First-principles data

Q: What does HSE give for a Co<sub>3</sub>La<sub>3</sub>Sb(0001) slab (P6<sub>3</sub>/m, No. 176) (4.2-Å-thick slab) (remark: doubtful: it includes the strain energy of another functional's geometry)?
A: The surface energy γ is 1.1 J/m2.

Task: estimate the GGA-PBEsol result for Al<sub>2</sub>InP<sub>2</sub>Sb (Cm, No. 8).
Answer: formation energy -0.3 eV atom⁻¹

Q: What does rev-vdW-DF2 give for CuPd<sub>2</sub>Ca<sub>2</sub> (Immm, No. 71) (remark: doubtful: it includes the strain energy of another functional's geometry)?
A: The formation energy is -0.6 eV atom⁻¹.

Task: estimate the r²SCAN result for the neutral V<sub>Se</sub> defect (site 2 of 4) in Sn<sub>4</sub>PbMgSe<sub>6</sub> (P2/m, No. 10) (cell size N<sub>atoms</sub> = 24).
Answer: avg. 1NN radial relaxation around the defect (+ outward, − inward) -0.095 Å and largest atomic shift in the host crystal 0.381 Å

Task: estimate the SevenNet-l3i5 (machine-learned potential) result for an InIr<sub>2</sub>O<sub>6</sub>(11-20) slab (P-31m, No. 162) (5.1-Å-thick slab).
Answer: surface energy γ 1.1 J/m2

Q: What does PBEsol+SOC give for MnAg<sub>2</sub>MgO<sub>4</sub> (P2/m, No. 10)?
A: The max. atomic spin moment m<sub>s</sub> is 2.752 Bohr magnetons and the largest single-atom μ<sub>orb</sub> (magnitude) is 0.019 Bohr magnetons.

Task: estimate the optB88-vdW result for AlCuPtPd (Fmmm, No. 69).
Answer: formation energy -0.7 eV atom⁻¹

Q: What does SevenNet-0+D3(BJ) (machine-learned potential) give for Sn<sub>2</sub>RbBr<sub>5</sub> (I4/mcm, No. 140)?
A: The formation energy is -1.3 eV atom⁻¹.

Q: What does HSE give for FeNaFr<sub>2</sub>Cl<sub>6</sub> (Fm-3m, No. 225)?
A: The computed largest spacing between adjacent energy levels near the Fermi level is 2.985 eV, the computed occupied-unoccupied gap is 2.985 eV and the max. atomic spin moment m<sub>s</sub> is 4.122 Bohr magnetons.

Task: estimate the GGA-PBEsol result for AlBAs<sub>2</sub> (P-4m2, No. 115).
Answer: volume per atom 18 Å³ per atom

Q: What does r2SCAN+D3(BJ) give for an InBi<sub>2</sub>O<sub>4</sub>F(0 1 0) slab (C2/m, No. 12) (5.1-Å-thick slab)?
A: The ionisation energy is 5.5 eV.

Q: What does SCAN give for the Sb<sub>Sn</sub> defect in SnSi<sub>6</sub>C (P3m1, No. 156) (1 out of 4)?
A: The electronic DOS in a window of about ±0.4 eV centered on the Fermi energy is 0.123 states/eV per atom.

Q: What does GGA-PBEsol give for an AgYS<sub>2</sub>(1 0 0) slab (C2, No. 5) (10.0-Å-thick slab)?
A: The surface energy γ is 0.6 J/m2.

Q: What does r2SCAN+SOC give for CaZnPb (P63mc)?
A: The volume per atom is 25 Å³ per atom.

Q: What does GGA-PBEsol give for Sr4SSe3 (P2/c)?
A: The formation energy is -2.1 eV atom⁻¹.

Task: estimate the r²SCAN result for a BiZr<sub>2</sub>O<sub>2</sub>(1 0 1) slab (I4/mmm, No. 139) (3.5-Å-thick slab).
Answer: electronic DOS in a window of about ±0.2 eV centered on the Fermi energy 0.373 states/eV per atom

Q: What does PBEsol+DMFT give for Zr substituting for Fe in Fe3Ge (Pm-3m) (16.7% Zr)?
A: The maximum long-time d-shell magnetic moment in the paramagnetic phase is 2.339 Bohr magnetons and the largest equal-time local magnetic moment of any d shell is 2.611 Bohr magnetons.

Task: estimate the HSE result for the (11-20) surface of Rb2YScS4 (P-3m1) (9.8 Å film).
Answer: ionisation energy 4.7 eV

Task: estimate the r²SCAN result for the Ti<sub>Nb</sub> defect (next to 2 As and 4 P) in NbTaAsP (P1, No. 1) (1 out of 12) (remark: doubtful: it includes the strain energy of another functional's geometry).
Answer: ΔE<sub>sub</sub> -0.2 eV

Q: What does GGA-PBEsol give for a Co<sub>4</sub>Rh<sub>3</sub>(11-20) slab (R3m, No. 160) (3.9-Å-thick slab)?
A: The surface energy γ is 2.7 J/m2.

Q: What does r²SCAN give for the Ge<sub>As</sub> defect in In<sub>6</sub>P<sub>4</sub>AsSb (P3m1, No. 156) (1 out of 4) (remark: doubtful)?
A: The ΔE<sub>sub</sub> is 1.0 eV.

Q: What does PBEsol+D3 give for the neutral V<sub>O</sub> defect in LaOH (F-43m, No. 216) (24-atom simulation cell, with respect to the elemental phases) (remark: doubtful: it includes the strain energy of another functional's geometry)?
A: The energy of formation is 6.6 eV.

Task: estimate the HSE result for Ga<sub>2</sub>B<sub>3</sub>P<sub>5</sub> (Cm, No. 8).
Answer: 50th-percentile optical transition energy 6.055 eV

Task: estimate the v2-sregTM result for a neutral O interstitial in Ge2Si5C (Amm2) (32-atom cell).
Answer: electronic DOS in a window of about ±0.4 eV centered on the Fermi energy 0.078 states/eV per atom